Relaxed structures from a DFT study of Cr on Si's site at the C core of the 90° Shockley partial in SiC (F-43m)

They can include metastable forms and reference structures, such as a clean host or a free molecule. Learned potentials proposed many of the starting structures, and made any amorphous part.

The defect in the dipole's cell (C288CrSi287, net moment 2 μB), relaxed in r2SCAN:
576
Lattice="15.0888 -15.1411 0.0158 16.9147 15.1411 -0.0209 0 0 12.3218" pbc="T T T"
C 15.709 -12.927 0.014
Si 17.458 -12.286 0.014
C 12.054 -10.414 0.014
C 17.394 -10.398 0.009
Si 13.837 -9.778 0.013
C 8.442 -7.879 0.018
C 13.823 -7.883 0.008
Si 15.608 -7.255 0.007
Si 10.241 -7.24 0.006
C 15.645 -5.364 0.005
C 20.924 -5.385 0.004
Si 22.695 -4.793 0.018
Si 6.601 -4.694 0.013
Si 17.432 -4.735 0.002
C 22.742 -2.91 0.017
C 27.842 -2.913 0.007
C 6.525 -2.803 0.008
C 12.195 -2.823 0.001
Si 2.876 -2.196 0.013
Si 14.034 -2.197 0.002
C 2.618 -0.309 0.035
C 14.294 -0.314 0.002
Si 0.814 0.322 0.007
Si 6.051 0.361 0.019
C 16.278 2.211 -0.004
C 27.266 2.167 0.006
Si 18.079 2.842 -0.007
Si 29.044 2.832 -0.001
Si 12.824 2.899 -0.001
C 18.153 4.733 -0.001
C 23.548 4.683 0.028
C 12.867 4.765 0.004
Si 25.35 5.333 0.006
Si 14.629 5.378 0.001
Si 19.95 5.355 0.004
C 9.34 7.241 -0.005
C 14.636 7.255 0.004
C 19.967 7.253 0.002
Si 11.104 7.851 0.017
Si 16.401 7.886 -0.001
Si 21.756 7.888 0.008
C 11.08 9.715 0.043
C 16.365 9.772 -0.005
C 21.732 9.79 -0.002
Si 12.826 10.356 0.004
Si 18.129 10.408 -0.006
C 18.033 12.297 -0.013
Si 14.469 12.907 -0.012
Si 10.914 0.501 0.138
Si 23.541 2.756 0.06
Si 24.505 -2.337 0.155
C 25.021 -0.518 0.56
C 26.488 -0.508 1.233
Si 8.814 0.505 1.167
C 9.411 -2.731 1.45
C 20.031 -10.368 1.531
Si 16.506 -9.772 1.549
C 11.13 -7.886 1.55
C 16.491 -7.885 1.546
C 21.775 -7.884 1.537
Si 12.93 -7.254 1.55
Si 18.261 -7.252 1.544
Si 23.545 -7.296 1.548
C 12.967 -5.352 1.548
C 18.291 -5.37 1.543
C 7.55 -5.296 1.549
Si 20.066 -4.756 1.544
Si 9.368 -4.66 1.51
Si 14.772 -4.73 1.546
C 20.147 -2.871 1.537
C 14.879 -2.837 1.547
Si 21.921 -2.275 1.549
Si 11.339 -2.151 1.527
Si 16.696 -2.205 1.538
C 22.165 -0.384 1.485
C 16.936 -0.318 1.525
Si 18.761 0.31 1.496
Si 30.178 0.31 1.522
C 3.261 2.228 1.536
C 13.647 2.22 1.54
C 18.96 2.199 1.526
C 8.449 2.319 1.466
Si 15.425 2.85 1.539
Si 20.794 2.804 1.531
Si 4.983 2.903 1.518
Si 10.2 2.947 1.524
C 15.495 4.737 1.541
C 20.846 4.709 1.542
C 26.241 4.67 1.541
C 10.22 4.795 1.537
Si 6.697 5.401 1.507
Si 11.989 5.381 1.543
Si 17.275 5.368 1.54
C 17.291 7.258 1.54
C 22.667 7.253 1.55
Si 13.748 7.873 1.545
Si 19.071 7.891 1.541
C 13.715 9.75 1.546
C 19.042 9.787 1.537
Si 15.466 10.391 1.535
Si 20.821 10.431 1.537
C 15.376 12.273 1.523
Si 17.113 12.928 1.525
C 16.895 14.82 1.519
C 13.05 -12.937 1.553
Si 14.813 -12.297 1.556
C 14.738 -10.407 1.552
Si 11.131 -9.805 1.557
Si 7.545 -7.229 1.561
C 23.54 -5.448 1.556
Si 25.288 -4.841 1.621
C 3.826 -2.813 1.558
Si 26.95 -2.33 1.551
Si 5.611 -2.144 1.57
C 5.338 -0.257 1.615
C 11.757 -0.299 1.589
Si 3.482 0.343 1.567
Si 13.5 0.329 1.558
C 24.379 2.103 1.65
Si 26.263 2.723 1.558
Si 22.654 5.329 1.567
C 11.989 7.244 1.554
C 25.252 -2.998 1.706
Si 23.914 0.228 1.855
C 9.092 -0.276 2.894
Cr 27.394 0.227 2.888
Si 8.602 -2.103 3.022
C 29.355 -0.366 3.038
Si 21.339 0.268 3.015
Si 7.578 2.947 3.015
C 7.58 4.801 3.042
C 15.715 -12.928 3.094
Si 17.465 -12.287 3.095
C 12.051 -10.423 3.094
C 17.395 -10.403 3.089
Si 13.834 -9.783 3.091
Si 19.15 -9.761 3.082
C 8.442 -7.881 3.098
C 13.824 -7.887 3.088
C 19.132 -7.889 3.083
Si 15.608 -7.257 3.086
Si 20.896 -7.275 3.079
Si 10.237 -7.23 3.086
C 15.646 -5.366 3.084
C 20.904 -5.417 3.083
C 10.257 -5.301 3.073
Si 22.669 -4.846 3.089
Si 12.081 -4.703 3.088
Si 17.431 -4.736 3.082
Si 6.653 -4.636 3.095
C 22.676 -3.02 3.086
C 27.854 -2.894 3.095
C 12.165 -2.805 3.096
C 17.535 -2.848 3.079
C 6.647 -2.668 3.094
Si 2.869 -2.198 3.092
Si 14.024 -2.191 3.09
Si 19.325 -2.224 3.075
C 2.626 -0.308 3.091
C 14.296 -0.307 3.11
C 19.545 -0.336 3.054
Si 0.825 0.321 3.077
Si 10.865 0.347 3.091
Si 16.104 0.324 3.084
C 11.015 2.237 3.059
C 16.285 2.212 3.076
C 21.657 2.156 3.094
C 27.229 2.203 3.087
C 5.823 2.351 3.07
Si 18.086 2.841 3.071
Si 29.029 2.81 3.072
Si 12.79 2.855 3.075
C 12.846 4.735 3.082
C 18.159 4.735 3.077
C 23.546 4.681 3.127
Si 25.352 5.33 3.09
Si 9.343 5.399 3.073
Si 14.618 5.363 3.08
Si 19.956 5.358 3.081
C 14.629 7.245 3.083
C 9.339 7.253 3.08
C 19.977 7.264 3.08
Si 11.108 7.848 3.099
Si 16.397 7.881 3.08
Si 21.772 7.906 3.086
C 11.092 9.702 3.125
C 16.361 9.768 3.077
C 21.763 9.83 3.077
Si 12.828 10.359 3.09
Si 18.125 10.406 3.075
C 18.028 12.295 3.068
Si 14.488 12.907 3.063
Si 6.015 0.501 3.217
Si 23.532 2.757 3.182
Si 24.357 -2.347 3.262
C 23.847 -0.511 3.724
Si 8.107 0.511 4.252
C 22.306 -0.502 4.399
C 13.043 -12.939 4.632
Si 14.81 -12.301 4.634
C 14.736 -10.409 4.632
C 20.03 -10.364 4.631
Si 11.149 -9.779 4.633
Si 16.505 -9.774 4.629
C 11.14 -7.871 4.626
C 16.489 -7.887 4.627
C 21.779 -7.88 4.62
Si 18.259 -7.255 4.623
Si 23.548 -7.283 4.636
Si 7.544 -7.23 4.639
Si 12.936 -7.248 4.627
C 12.972 -5.351 4.623
C 18.288 -5.376 4.623
C 23.546 -5.427 4.641
C 7.55 -5.299 4.635
Si 20.061 -4.767 4.621
Si 9.365 -4.662 4.625
Si 14.775 -4.729 4.624
C 20.136 -2.893 4.618
C 3.808 -2.832 4.626
C 14.885 -2.841 4.623
C 9.403 -2.733 4.62
Si 21.907 -2.329 4.607
Si 26.97 -2.27 4.63
Si 16.698 -2.205 4.62
Si 5.576 -2.145 4.631
C 26.743 -0.381 4.568
C 16.938 -0.319 4.619
Si 13.436 0.34 4.647
Si 18.74 0.315 4.6
Si 30.168 0.308 4.586
C 3.254 2.228 4.625
C 13.636 2.222 4.62
C 18.948 2.205 4.615
C 8.439 2.321 4.55
Si 15.422 2.847 4.616
Si 20.774 2.82 4.618
Si 26.336 2.819 4.646
Si 4.979 2.909 4.622
Si 10.194 2.901 4.598
C 15.493 4.735 4.62
C 20.839 4.721 4.626
C 26.275 4.723 4.631
C 10.216 4.767 4.608
Si 22.647 5.341 4.648
Si 6.699 5.4 4.593
Si 11.984 5.37 4.624
Si 17.275 5.364 4.618
C 11.987 7.236 4.636
C 17.29 7.255 4.62
C 22.664 7.26 4.631
Si 13.748 7.867 4.625
Si 19.07 7.886 4.62
C 13.717 9.743 4.625
C 19.038 9.779 4.615
Si 15.466 10.391 4.619
Si 20.816 10.422 4.616
C 15.378 12.276 4.611
Si 17.116 12.93 4.608
C 16.905 14.823 4.598
Si 25.303 -4.824 4.68
C 25.284 -2.97 4.733
Si 11.296 -2.153 4.651
C 5.164 -0.283 4.684
C 11.576 -0.269 4.694
Si 3.42 0.334 4.65
C 24.553 2.148 4.741
Si 24.989 0.275 4.943
C 7.826 -0.284 5.962
Si 21.511 0.261 6.042
Si 19.336 -2.221 6.15
Si 8.32 -2.137 6.095
C 19.632 -0.338 6.099
C 29.369 -0.339 6.137
Si 27.579 0.277 6.088
C 21.688 2.159 6.135
C 5.875 2.256 6.146
Si 7.588 2.934 6.103
C 7.579 4.79 6.128
Si 9.345 5.387 6.147
Si 14.476 12.907 6.147
C 15.712 -12.926 6.177
Si 17.46 -12.285 6.176
C 12.055 -10.412 6.175
C 17.396 -10.397 6.17
Si 13.838 -9.777 6.173
Si 19.149 -9.743 6.164
C 8.441 -7.876 6.181
C 13.824 -7.882 6.169
C 19.138 -7.869 6.163
Si 15.609 -7.254 6.168
Si 20.907 -7.255 6.161
Si 10.241 -7.238 6.167
C 15.645 -5.363 6.166
C 20.929 -5.381 6.165
C 10.272 -5.326 6.153
Si 22.701 -4.786 6.18
Si 6.601 -4.693 6.174
Si 12.091 -4.714 6.163
Si 17.433 -4.734 6.163
C 22.755 -2.9 6.179
C 27.85 -2.916 6.167
C 6.525 -2.802 6.169
C 12.195 -2.823 6.162
C 17.538 -2.845 6.16
Si 2.877 -2.196 6.176
Si 14.033 -2.197 6.163
C 2.622 -0.309 6.2
C 14.294 -0.313 6.163
Si 0.819 0.322 6.174
Si 16.092 0.323 6.151
Si 6.051 0.361 6.18
C 16.277 2.211 6.157
C 27.268 2.166 6.174
C 11.071 2.346 6.153
Si 18.079 2.843 6.153
Si 23.541 2.761 6.225
Si 29.046 2.833 6.16
Si 12.824 2.899 6.16
C 18.153 4.733 6.16
C 23.547 4.686 6.19
C 12.867 4.765 6.165
Si 25.349 5.339 6.17
Si 14.629 5.378 6.162
Si 19.95 5.355 6.165
C 9.341 7.242 6.156
C 14.636 7.256 6.165
C 19.967 7.253 6.163
Si 11.105 7.852 6.178
Si 16.402 7.886 6.161
Si 21.756 7.889 6.169
C 11.083 9.716 6.204
C 16.366 9.771 6.16
C 21.731 9.79 6.159
Si 12.829 10.355 6.164
Si 18.129 10.408 6.156
C 18.034 12.296 6.151
Si 24.526 -2.32 6.323
Si 10.914 0.501 6.299
C 25.059 -0.497 6.76
Si 8.814 0.505 7.328
C 26.591 -0.49 7.475
C 9.411 -2.731 7.611
C 22.168 -0.381 7.642
C 8.449 2.319 7.627
C 13.054 -12.934 7.714
Si 14.816 -12.295 7.716
C 14.739 -10.405 7.713
C 20.032 -10.367 7.692
Si 11.131 -9.801 7.716
Si 16.507 -9.771 7.71
C 11.13 -7.884 7.71
C 16.492 -7.884 7.707
C 21.777 -7.882 7.698
Si 12.93 -7.253 7.71
Si 18.262 -7.251 7.705
Si 23.547 -7.294 7.709
Si 7.544 -7.227 7.723
C 12.967 -5.351 7.709
C 18.293 -5.369 7.703
C 23.543 -5.446 7.716
C 7.55 -5.294 7.711
Si 20.067 -4.754 7.704
Si 9.368 -4.659 7.671
Si 14.772 -4.729 7.707
C 20.15 -2.87 7.697
C 3.826 -2.813 7.72
C 14.879 -2.836 7.708
Si 21.924 -2.272 7.708
Si 26.967 -2.327 7.712
Si 11.339 -2.151 7.688
Si 16.696 -2.204 7.698
Si 5.611 -2.144 7.732
C 16.936 -0.318 7.685
Si 3.484 0.343 7.73
Si 13.5 0.329 7.719
Si 18.76 0.311 7.656
Si 30.179 0.313 7.681
C 3.262 2.229 7.698
C 13.647 2.22 7.701
C 18.959 2.199 7.687
Si 26.268 2.733 7.716
Si 20.793 2.805 7.692
Si 4.984 2.904 7.679
Si 10.2 2.947 7.685
Si 15.425 2.85 7.7
C 15.495 4.737 7.702
C 20.846 4.71 7.703
C 26.242 4.671 7.703
C 10.22 4.795 7.698
Si 22.653 5.331 7.728
Si 6.697 5.402 7.668
Si 11.989 5.381 7.704
Si 17.275 5.368 7.701
C 11.989 7.244 7.715
C 17.291 7.258 7.702
C 22.667 7.255 7.711
Si 13.748 7.873 7.707
Si 19.072 7.891 7.702
C 13.715 9.75 7.708
C 19.042 9.786 7.699
Si 15.464 10.394 7.699
Si 20.822 10.431 7.699
C 15.373 12.28 7.689
Si 17.112 12.93 7.689
C 16.891 14.821 7.686
Si 25.292 -4.838 7.782
C 5.339 -0.257 7.777
C 11.757 -0.299 7.75
C 24.382 2.11 7.814
C 25.265 -2.994 7.868
Si 23.916 0.235 8.019
C 9.093 -0.276 9.055
Si 27.402 0.269 9.12
C 17.395 -10.402 9.25
Si 19.15 -9.761 9.243
C 13.824 -7.886 9.249
C 19.132 -7.889 9.243
Si 15.608 -7.256 9.247
Si 20.895 -7.275 9.24
Si 10.237 -7.229 9.247
C 15.646 -5.366 9.245
C 20.903 -5.418 9.243
C 10.257 -5.301 9.234
Si 22.669 -4.848 9.249
Si 12.081 -4.703 9.249
Si 17.431 -4.736 9.243
C 22.675 -3.021 9.244
C 17.534 -2.848 9.239
Si 19.324 -2.224 9.234
Si 8.602 -2.103 9.184
C 19.545 -0.336 9.214
C 29.279 -0.335 9.179
Si 0.824 0.323 9.238
Si 16.104 0.324 9.245
Si 21.339 0.268 9.173
C 11.015 2.238 9.22
C 16.285 2.212 9.237
C 27.243 2.167 9.228
C 5.823 2.352 9.231
Si 18.086 2.84 9.232
Si 29.033 2.821 9.226
Si 7.579 2.947 9.176
Si 12.79 2.855 9.236
C 12.846 4.736 9.243
C 18.159 4.734 9.238
C 7.58 4.801 9.203
Si 25.351 5.332 9.25
Si 9.343 5.399 9.233
Si 14.618 5.363 9.242
Si 19.956 5.358 9.243
C 14.629 7.245 9.245
C 9.339 7.252 9.241
C 19.977 7.264 9.241
Si 16.397 7.882 9.242
Si 21.771 7.906 9.247
C 16.36 9.77 9.239
C 21.763 9.83 9.239
Si 18.125 10.406 9.237
C 18.026 12.295 9.23
Si 14.465 12.917 9.22
C 15.716 -12.927 9.255
Si 17.465 -12.287 9.257
C 12.051 -10.421 9.253
Si 13.835 -9.782 9.251
C 8.442 -7.881 9.259
Si 6.653 -4.635 9.257
C 27.847 -2.901 9.262
C 12.165 -2.805 9.257
C 6.647 -2.668 9.255
Si 2.868 -2.198 9.253
Si 14.024 -2.191 9.251
C 2.625 -0.307 9.253
C 14.296 -0.307 9.272
Si 10.865 0.347 9.252
C 21.657 2.157 9.254
Si 23.53 2.76 9.342
C 23.545 4.684 9.289
Si 11.107 7.847 9.26
C 11.091 9.699 9.286
Si 12.827 10.359 9.253
Si 24.355 -2.349 9.418
Si 6.016 0.501 9.379
C 23.84 -0.515 9.869
Si 8.107 0.51 10.413
C 22.303 -0.505 10.557
C 26.726 -0.376 10.698
Si 30.15 0.309 10.74
C 8.439 2.321 10.711
C 13.037 -12.938 10.789
Si 14.809 -12.301 10.793
C 14.734 -10.41 10.793
C 20.03 -10.364 10.792
Si 11.149 -9.78 10.794
Si 16.504 -9.775 10.79
C 11.14 -7.872 10.786
C 16.488 -7.888 10.788
C 21.778 -7.881 10.781
Si 18.258 -7.256 10.784
Si 23.546 -7.285 10.796
Si 7.543 -7.23 10.8
Si 12.935 -7.248 10.788
C 12.972 -5.352 10.784
C 18.286 -5.377 10.784
C 23.543 -5.431 10.802
C 7.55 -5.299 10.796
Si 20.059 -4.769 10.781
Si 25.3 -4.828 10.839
Si 9.365 -4.662 10.786
Si 14.775 -4.73 10.785
C 20.133 -2.894 10.778
C 3.808 -2.832 10.787
C 14.885 -2.841 10.784
C 9.403 -2.734 10.782
Si 21.903 -2.332 10.765
Si 26.957 -2.27 10.79
Si 11.296 -2.153 10.812
Si 16.698 -2.205 10.78
Si 5.576 -2.145 10.792
C 5.165 -0.283 10.845
C 16.939 -0.319 10.78
Si 3.421 0.335 10.811
Si 13.436 0.34 10.808
Si 18.741 0.314 10.761
C 3.254 2.228 10.786
C 13.636 2.222 10.781
C 18.948 2.204 10.776
Si 15.422 2.847 10.777
Si 20.774 2.819 10.779
Si 26.336 2.811 10.798
Si 4.979 2.909 10.783
Si 10.194 2.901 10.759
C 15.493 4.734 10.781
C 20.839 4.72 10.787
C 26.277 4.714 10.784
C 10.216 4.767 10.769
Si 22.646 5.342 10.81
Si 6.699 5.399 10.754
Si 11.984 5.37 10.785
Si 17.275 5.364 10.779
C 11.987 7.236 10.797
C 17.29 7.254 10.78
C 22.664 7.26 10.792
Si 13.747 7.868 10.787
Si 19.07 7.886 10.781
C 13.715 9.743 10.788
C 19.038 9.779 10.776
Si 15.462 10.396 10.778
Si 20.816 10.422 10.777
C 15.368 12.287 10.767
Si 17.11 12.931 10.767
C 16.887 14.824 10.751
C 25.275 -2.976 10.892
C 11.576 -0.269 10.855
C 24.554 2.142 10.896
Si 24.973 0.257 11.089
C 7.826 -0.284 12.123
Si 21.512 0.258 12.204
Si 27.557 0.277 12.231
Si 19.147 -9.744 12.325
C 19.136 -7.871 12.324
Si 20.905 -7.257 12.322
C 10.272 -5.327 12.314
Si 12.091 -4.715 12.324
C 17.538 -2.846 12.321
Si 19.336 -2.222 12.311
Si 8.32 -2.137 12.256
C 19.633 -0.339 12.26
C 29.351 -0.339 12.298
Si 16.093 0.323 12.311
C 21.688 2.157 12.295
C 5.874 2.256 12.307
C 11.071 2.346 12.314
Si 7.588 2.934 12.264
C 7.579 4.789 12.289
Si 9.344 5.386 12.308
